DFT results

1. originally bare, Si–O–Si-bridged α-quartz SiO₂(0001) to which HF has been added at 7.0 per nm², recoil ejection of H2O from the surface, centre-of-mass kick of 0.8502 eV on H₂O away from the surface along its normal, not covalently bonded, O lying 0.60 Å below the highest atom, 1.44 nm² cell, 0 K, single run: r2SCAN molecular dynamics (remark: may be off, as the trajectory didn't conserve energy well) sphere-integrated magnetic moment on the H₂O fragment after 17.8 fs 0.00 μ_B, sphere-integrated magnetic moment on the H₂O fragment after 37.3 fs 0.00 μ_B, sphere-integrated magnetic moment on the H₂O fragment after 59.8 fs 0.00 μ_B, sphere-integrated magnetic moment on the H₂O fragment after 85.3 fs 0.00 μ_B